First-principles data

Compound  Space group  Functional  Volume [Å³ per atom]
LiRhPdZn  #216  optB88-vdW  13.5